compound  symmetry  case  theory  remark  result
Al(CH3CH(CH2)CH3)(iPr-amd) adsorbed on Al/Co-terminated CoAl(110)  -  iPr-amd: N,N'-diisopropylacetamidinate  r2SCAN+rVV10//rev-vdW-DF2  the same calculation in rev-vdW-DF2 missed its lab check; the slab's lower magnetic state isn't used  formation energy referenced to solid Al and gas-phase CH<sub>4</sub>, NH<sub>3</sub> and H<sub>2</sub> 7.01 eV
interstitial O in amorphous In-Ga-Zn oxide (In:Ga:Zn = 3:1:1)  -  Fermi level at the conduction band minimum, against ½O2  DD-PBE0  a learned potential made the glass; not checked against measurements, and a related check on crystals missed  standard deviation of the site-dependent formation energy for the charge state q = 0 0.21 eV; standard deviation of the site-dependent formation energy for the charge state q = -2 0.41 eV
reaction RhCp(CO)* → Rh(Cp)* + CO* on Rh(111)  -  -  optB88-vdW//rev-vdW-DF2  this method puts whole depositions too far uphill  reaction energy with each species adsorbed separately -0.04 eV
dissociative electron ionisation of an isolated SiCl(OSiH<sub>3</sub>) molecule giving neutral Si(OSiH<sub>3</sub>), Cl⁺ and 2 outgoing electrons  -  -  r2SCAN-D4//ωB97X-D3(BJ)  not checked against measurements  thermodynamic energy threshold E<sub>thr</sub> at 0 K 17.67 eV
gaseous InMe2(StBu)⁺  -  doublet, cation of: (tert-butanethiolato)dimethylindium  ωB97X-D3(BJ)  -  zero-point vibrational energy (ZPVE) 5.328 eV
an O vacancy in amorphous In-Ga oxide (In:Ga = 3:1)  -  180-atom sample no. 3  HSE06 + transition-state theory with r2SCAN prefactors  a learned potential made the glass; not checked against measurements  diffusion activation energy of the defect (charge state +2, 100–400 °C) 1.27 eV; log D<sub>0</sub> (base 10, D<sub>0</sub> in cm²/s) from the Arrhenius relation D = D<sub>0</sub> exp(-E<sub>a</sub>/kT), q = +2, 100 to 400 °C -1.3
wurtzite ZnO  P63mc  Sn on Zn's site next to a vacancy of Zn, charge +1, spin 1/2, about C1 symmetry, nucleus: Zn with 4 O at 1.93 to 2.00 Å, 2.0 Å from the atom with the most spin  PBEsol on HSE06 geometries  the isotropic part lacks core polarization  a<sub>iso</sub>(⁶⁷Zn) -13.9 MHz; ⁶⁷Zn anisotropic hyperfine constant b (A∥ = a + 2b) -1.99 MHz
bare non-crystalline InGaZnO<sub>4</sub>  -  C atom (bonded to 3 H and In; C-In 2.18 Å) of intact adsorbed (3-dimethylaminopropyl)dimethylindium, at a coverage of 0.86/nm²  HSE06 ΔSCF on r2SCAN+rVV10 geometries  not checked against measurements; one small patch, and a learned potential made the glass; partly dissociated, with a bond stretched by over 18%; at best metastable, as a reacted form is lower  core-level C 1s binding-energy shift (relative to C bonded to 3 H and In in gaseous InMe2(dmp)) 1.64 eV